crystal  space group  case  lab value  theory  calculated energy band gap [eV]
In2GaAl2N5  R3m, No. 160  -  -  DSH  2.27
H5NBr2  Imm2, No. 44  at 6 GPa  -  DFT-LDA  5.49
NbIr7  Fm-3m, No. 225  -  -  HSE06 hybrid DFT  0.00
NbSbS  Immm, No. 71  -  -  HSE06 hybrid DFT  0.00
Y2S3  P-3m1  -  Y2S3 (monoclinic, P21/m): band gap 2.58 eV  rSCAN  2.17
ZrTa2W  P4/mmm, No. 123  -  -  HSE06 hybrid DFT  0.00
MgCdZn2Se3S  Cm, No. 8  -  -  r2SCAN+D3(BJ)-ATM  2.07
W3TiC4  Pmm2, No. 25  -  -  DFT-LDA  0.00
LaSc3S4  Pm-3m, No. 221  -  -  HSE06 hybrid DFT  0.00
Ti2NiAu  P4mm  +2.4% biaxial strain in the (100) plane, other dimensions held  -  DFT-LDA  0.00
SrAg2Te2  P-3m1, No. 164  -  -  r2SCAN meta-GGA  1.37
RuPtP  F-43m, No. 216  -  -  HSE06 hybrid DFT  0.00
Pb2SrS3  P-3m1, No. 164  on the lattice of Ba2SrS3  -  r2SCAN meta-GGA  1.68
NaAlH2  Cmcm  -  -  WC  0.75
MoVCu2Ge4  P4mm, No. 99  -  -  HSE12  0.00
Ti3Ga  Pmmn, No. 59  -  -  HSE06 hybrid DFT  0.00
AgZr2Al  P4/mmm, No. 123  on the lattice of MgZr2Al  -  HSE06 hybrid DFT  0.00
NaLiScMnSe4  P2/m, No. 10  -  -  r2SCAN+rVV10  0.00
KAgC2  P4/mmm, No. 123  -0.75% biaxial strain in the (110) plane  -  DFT-LDA  1.99
Heusler Ni2MgSb  -  -  -  DFT-LDA  0.00
hexagonal lithium antimonide  P63/mmc, No. 194  -  band gap 1.0 eV (α, Na3As type, thermal gap, approximate)  LC-ωPBE  4.82
CaMnCr4Se8  F-43m, No. 216  -1% uniaxial strain along [111]  -  HSE06 hybrid DFT  1.29
lanthanum trialuminide  Pm-3m, No. 221  -  -  r2SCAN meta-GGA  0.00
MgPtPd2  P4/mmm  +2% biaxial strain in the (001) plane, other dimensions held  -  LAK  0.00
ScZn2  P-62m, No. 189  -  -  HSE06 hybrid DFT  0.00
FrBiN2  Fd-3m, No. 227  -  -  rMS-RPBEl  0.00
Cd3MgSSe3  Pm  -  -  HISS  2.43
Ga4BP5  I-4, No. 82  on the lattice of Ga4BAs5  -  HSE06 hybrid DFT  2.18
CdTiSeO6  P312, No. 149  -  -  GW (G0W0@r2SCAN)  3.49
HfNbTa2C4  P2/m, No. 10  -  -  v2-sregTM  0.00
Sc4Ru3In  P4/mmm, No. 123  -  -  HSE06 hybrid DFT  0.00
WAl2  Cmcm, No. 63  -  -  HSEsol  0.00